Within r2SCAN+SOC, the (100) facet of Rh2PtIn intermetallic (I4/mmm) (8.0 Å thick film) is found to have a density of states within about 0.2 eV of the Fermi energy of 1.190 states/eV per atom.
a (100)-oriented Ti5WGe2Si2 surface (Cmmm) (7.1 Å thick film) was studied in r2SCAN+SOC, where its work function φ equals 3.9 eV.
Within OFR2, ZrCr2Al4 intermetallic (I4/mmm) is found to have a density of states within about 0.4 eV of the Fermi energy of 0.728 states/eV per atom.
Within SevenNet-0 (machine-learned potential), Ga7P2As3Sb2 (R3m) is found to have an E_form of -0.3 eV atom⁻¹.